| Formula | Space group | Case | Theory | Remark | Result |
|---|---|---|---|---|---|
| AgZnGaS3 | Cm | - | vdW-DF3-opt1 | - | computed smallest direct gap 0.694 eV |
| Co2 Ru1 Sn1 | Fm-3m, No. 225 | - | r²SCAN+rVV10 | - | net moment 1.3 μB per atom |
| Ag2 Mg1 Se4 Ti1 | I-4, No. 82 | - | GGA-PBEsol | - | energy of formation -0.7 eV per atom |
| C2 Hf1 Sb2 Sc3 | P3m1, No. 156 | - | HSE | - | computed band gap 0.0 eV |
| P1 Sc4 Se3 | Pm-3m, No. 221 | (111) in-plane biaxial strain of +1% | WC | doubtful | density of states within about 0.2 eV of the Fermi level 0.478 states/eV per atom |
| Ag1 Pt7 | Fm-3m, No. 225 | - | GGA-PBEsol | - | shear modulus (Hill average) 82.16 GPa; Young's modulus (Hill average) 223.5 GPa; elastic constant C11 347.0 GPa; elastic constant C12 225.3 GPa; elastic constant C44 100.5 GPa; Poisson's ratio (Hill average) 0.360 |
| B19 MoIr | Pmma | -3% uniaxial strain along [001], other dimensions held | HSE | - | density of states within about 0.2 eV of the Fermi level 0.486 states/eV per atom; mean Fermi velocity 7.133 10⁵ m/s; energy relative to the unstrained cell 27.69 meV/atom; uniaxial stress, positive in tension -21.46 GPa |
| Os3 V2 | I4/mmm, No. 139 | - | PBEsol+SOC | - | density of states within about 0.2 eV of the Fermi level 0.876 states/eV per atom |
| ordered Mg0.4Cd0.6Te | R3m, No. 160 | - | r²SCAN | - | volume 35 Å³ per atom |
| MnIrPtAu | Pmmm | - | HSEsol | - | net moment 0.0 μB per atom |
| I3 K1 Sr1 | Cmcm, No. 63 | - | LDA | doubtful: it includes the strain energy of another functional's geometry | energy of formation -1.9 eV per atom |
| ordered Sn0.4Si0.4Ge0.2 | R3m, No. 160 | - | GFN1-xTB (tight binding) | - | energy of mixing from Sn2Si3 and Sn2Ge3 in the R3m structure -79.13 meV/atom |
| Al1 Ga2 Sb3 | F222, No. 22 | - | HISS | - | computed band gap 0.0 eV |
| pseudobrookite-type Al2TiO5 | - | under uniaxial strain of -1.2% in the [010] direction | B1WC | - | computed smallest direct gap 4.824 eV |
| Al1 Ga4 P6 Sc1 | P3m1, No. 156 | - | HISS | without LO-TO splitting | top optical phonon 471 cm⁻¹ |
| Ir1 Na1 Se2 | R-3m, No. 166 | - | HSE | without LO-TO splitting | top optical phonon 229 cm⁻¹ |
| Pb1 Sn4 Te5 | R-3m, No. 166 | - | MACE-MPA-0 (machine-learned potential) | - | volume 33 Å³ per atom |
| Nb1 Ru1 Ta1 | I4mm, No. 107 | - | r²SCAN+SOC | - | energy of formation -0.3 eV per atom |
| Ba1 La4 O10 Sr1 Zn2 | I422, No. 97 | - | HSE06+BSE | doubtful | binding energy of the lowest direct exciton 0.454 eV; refractive index at 589 nm with excitons 2.139 |
| Br2 Mg1 Sr1 | R-3m, No. 166 | - | LDA | - | volume 41 Å³ per atom |
| Al1 As6 In6 P1 | R3m, No. 160 | - | PET-MAD-S 1.6 (machine-learned potential) | - | bulk modulus 59 GPa |
| Nb6 Pt1 Rh1 | Pm-3, No. 200 | - | SG4 | - | density of states within about 0.4 eV of the Fermi level 0.979 states/eV per atom; shear modulus (Hill average) 92.55 GPa; Young's modulus (Hill average) 243.8 GPa; highest zone-centre vibration of the computed cell 277.1 cm⁻¹; energy of mixing from Nb3Pt and Nb3Rh in the Pm-3n structure -2.317 meV/atom; Poisson's ratio (Hill average) 0.317 |
| Cs1 H4 K1 Rb2 | P4/mmm, No. 123 | - | N12 | - | computed band gap 2.3 eV |
| As1 Ba1 Ca2 P1 | P4mm, No. 99 | - | r²SCAN | - | volume 36 Å³ per atom |
| Al2 As5 Ga2 In1 | Imm2, No. 44 | - | GGA-PBEsol | doubtful | static permittivity 14 |
| Ag2 Lu3 O4 Y1 | Amm2, No. 38 | - | r²SCAN | - | density 8.624 g/cm³; mean distance to the nearest neighbour 2.406 Å; lattice constant a 5.432 Å; lattice constant b 5.432 Å; lattice constant c 11.66 Å; mean distance from Y to its 4 nearest neighbours 2.227 Å |
| Hf2W3Mn | R-3m | on the lattice of Hf2Cr3Mn | GGA-PBEsol | - | computed band gap 0.0 eV |
| Al1 Ba2 Nb1 O6 | Fm-3m, No. 225 | under uniaxial strain of +1.2% in the [111] direction | PET-OMat-S+D3(BJ) (machine-learned potential) | - | volume 13 Å³ per atom |
| GaAlNAs | Cc | - | PET-OMat-S (machine-learned potential) | without LO-TO splitting | top optical phonon 622 cm⁻¹ |
| Li1 Na1 S4 Ta2 | P-3m1, No. 164 | - | GGA-PBEsol | - | energy of formation -1.3 eV per atom |
| Mg1 Pt2 Sc1 Sr1 | I-4m2, No. 119 | - | r²SCAN | - | density of states within about 0.2 eV of the Fermi level 0.433 states/eV per atom |
| LuScSe2BrCl | Pmm2 | - | DD-RSH-CAM | - | computed band gap 3.2 eV |